DFT results

Crystal	Symmetry	Functional	Formation enthalpy [eV per atom]
Ti$_{3}$NiN	Cmcm	PBEsol	-1.07
MgLuPt$_{2}$Al$_{2}$	P-3m1	mBEEF	-1.08
Mo3SnS7Se	P3m1	BEEF-vdW	-0.60
VMoN$_{2}$	Pnnm	PET-MAD-S 1.6 (machine-learned potential)	-0.86